Simulation summary

Calculations on rhombohedral CsLa7Al4Si4As2Te2 (space group R-3m, no. 166) with r²SCAN+rVV10 yield a D_calc of 5.22 g cm⁻³, a formation energy ΔEcp relative to the most competing phases of 52 meV/atom, a cohesive energy of 4.91 eV atom⁻¹ and a density of states at the Fermi level of 0.30 per eV per atom.
Calculations on trigonal ReAu11Bi6Sb12Te6 (space group P3, no. 143) with r2SCAN yield a D_calc of 10.18 g cm⁻³, a formation energy ΔEcp relative to the most competing phases of 67 meV/atom, a cohesive energy of 2.90 eV atom⁻¹ and a density of states at the Fermi level of 0.30 per eV per atom.
Calculations on orthorhombic NbCuSi (space group Cmcm, no. 63) with r2SCAN yield a D_calc of 6.98 g cm⁻³, a formation energy ΔEcp relative to the most competing phases of 375 meV/atom, a cohesive energy of 5.15 eV atom⁻¹ and a density of states at the Fermi level of 0.43 per eV per atom.
Calculations on hexagonal Sc3Sn (space group P63/mmc, no. 194) with r2SCAN yield a D_calc of 4.62 g cm⁻³, a formation energy ΔEcp relative to the most competing phases of -8 meV/atom, a cohesive energy of 4.33 eV atom⁻¹ and a density of states at the Fermi level of 0.48 per eV per atom.
Calculations on rhombohedral Ni6Nb2Mo2O17 (space group R32, no. 155) with r²SCAN+U+rVV10 yield a D_calc of 5.28 g cm⁻³.
With r2SCAN, we obtain for monoclinic MgZnSi2N4 (space group Pc, no. 7) a D_calc of 4.02 g cm⁻³, a formation energy ΔEcp relative to the most competing phases of -3 meV/atom and a cohesive energy of 5.12 eV atom⁻¹.
Calculations on monoclinic Na3SnGe2P3 (space group Cm, no. 8) with r2SCAN yield a D_calc of 3.38 g cm⁻³, a formation energy ΔEcp relative to the most competing phases of 33 meV/atom and a cohesive energy of 3.05 eV atom⁻¹.
Calculations on rhombohedral Mg15Ti16RuO48 (space group R3, no. 146) with r2SCAN yield a D_calc of 4.06 g cm⁻³, a formation energy ΔEcp relative to the most competing phases of 41 meV/atom and a cohesive energy of 6.19 eV atom⁻¹.
Calculations on monoclinic ThSn2O6 (space group C2/m, no. 12) with r2SCAN yield a D_calc of 7.21 g cm⁻³, a formation energy ΔEcp relative to the most competing phases of 80 meV/atom and a cohesive energy of 5.84 eV atom⁻¹.
With r²SCAN+rVV10, we obtain for rhombohedral Na2H3IO6 (space group R3, no. 146) a D_calc of 3.65 g cm⁻³, a formation energy ΔEcp relative to the most competing phases of -21 meV/atom and a cohesive energy of 3.44 eV atom⁻¹.
With r2SCAN, we obtain for monoclinic CuSb (space group P21/m, no. 11) a D_calc of 7.17 g cm⁻³, a formation energy ΔEcp relative to the most competing phases of 66 meV/atom, a cohesive energy of 3.15 eV atom⁻¹ and a density of states at the Fermi level of 0.18 per eV per atom.
Calculations on hexagonal lanthanum heptatantalate (space group P-6c2, no. 188) with r2SCAN yield a D_calc of 8.40 g cm⁻³, a formation energy ΔEcp relative to the most competing phases of -14 meV/atom and a cohesive energy of 7.42 eV atom⁻¹.
Calculations on cubic zirconia with r2SCAN yield a D_calc of 6.21 g cm⁻³, a formation energy ΔEcp relative to the most competing phases of 56 meV/atom and a cohesive energy of 7.48 eV atom⁻¹. Experiment gives it a density of 6.09 g/cm³ (cubic, theoretical (fully dense)). Experiment gives ZrO2 (monoclinic, P21/c) a cohesive energy of 7.562 eV per atom (0 K).
With r²SCAN+U, we obtain for ilmenite-type manganese metagermanate a D_calc of 5.57 g cm⁻³ and a formation energy ΔEcp relative to the most competing phases of -11 meV/atom. Experimentally, MnGeO3 (orthopyroxene (enstatite type), Pbca) has a density of 4.777 g/cm³ (X-ray lattice constants).
Calculations on rhombohedral NaCaLa4Pt6As6 (space group R-3, no. 148) with PBEsol yield a D_calc of 9.55 g cm⁻³, a formation energy ΔEcp relative to the most competing phases of 21 meV/atom and a density of states at the Fermi level of 0.29 per eV per atom.
With r2SCAN, we obtain for CsKSn2O3 (space group R32) a D_calc of 4.43 g cm⁻³ and a cohesive energy of 3.91 eV atom⁻¹.